Computed values

A (110)-oriented surface of bronze-phase TiO2 (10.7 Å slab) was studied in GGA-PBE, where its γ_surf equals 0.57 J m-2. Experiment gives TiO2 (rutile, P42/mnm) a mean surface energy of 2.2 J/m² (surface enthalpy).

A (11-20)-oriented surface of CsSbF6 (space group R-3) (12.2 Å slab) was studied in PET-OMAD-S (machine-learned potential), where its γ_surf equals 0.07 J m-2.

A (100)-oriented surface of alpha-MoGe2 (6.3 Å slab) was studied in GGA-PBE (remark: doubtful: it includes the strain energy of another functional's geometry), where its γ_surf equals 1.72 J m-2.

Within r²SCAN, the (100) surface of anatase HfO2 (space group I41/amd) (6.0 Å film) is found to have a γ_surf of 1.26 J m-2.

A (10-10)-oriented surface of Sc2InN3 (space group P-3m1) (11.2 Å slab) was studied in r²SCAN, where its γ_surf equals 3.05 J m-2.

A (100)-oriented surface of AlSb (space group Cmcm) (10.9 Å slab) was studied in GGA-PBEsol, where its γ_surf equals 0.52 J m-2.

Within GGA-PBE, a (100)-oriented surface of GeSiO4 (space group Cmmm) (9.2 Å slab) is found to have a γ_surf of 1.08 J m-2.

Within GGA-PBEsol, a (001)-oriented surface of B27 TiSi (7.4 Å slab) is found to have a γ_surf of 2.69 J m-2.